{"formula": "bare Cu(100) slab", "case": "surface Cu atom (bonded to 8 Cu, and to 2 C of the adsorbate; 0.1 Å above the adsorbate-free surface's top heavy atom; one of 2 alike) beside reacted MgCp2 (split into C5H5Mg (on Cu) and C5H5 (on Cu)), coverage 0.99 per nm²", "xc": "r²SCAN on r²SCAN+rVV10 geometries", "remark": "other products may be lower", "net Bader charge of the copper atom in the ground state [e]": 0.14, "Cu Bader charge (core-hole state, incl. hole charge) [e]": 0.62}
{"formula": "Cu2O", "sg": "Pn-3m, #224", "case": "sodium–magnesium complex (Na_Cu–Mg_Cu), charge +1", "xc": "r2SCAN", "Bader atomic charge at a single Cu site (distance to defect centre: 4.3 Å) [e]": 0.56, "Bader atomic charge at a single Cu site (distance to defect centre: 4.7 Å) [e]": 0.46, "mean Bader charge on 2 Cu atoms at 5.3 Å from the defect centre [e]": 0.56, "mean Bader charge on 2 Cu atoms at 5.8 Å from the defect centre [e]": 0.55, "Bader atomic charge at a single Cu site (distance to defect centre: 6.5 Å) [e]": 0.56}
{"formula": "Rh", "sg": "Fm-3m, #225", "case": "(111) cleavage through a layer of substitutional Cu on Rh sites, 4.0 Cu per nm² or 1 per 4 primitive cells of the plane, neutral cell, cut between atomic planes 2.19 Å apart, with Cu in the crystal before cleaving", "xc": "r2SCAN", "remark": "r2SCAN probably overstates the clean faces' magnetism", "net Bader charge of copper [e]": 0.26, "d_min(Cu-Rh) [Å]": 2.676, "length increase ΔL perpendicular to the sheet [Å]": -0.02}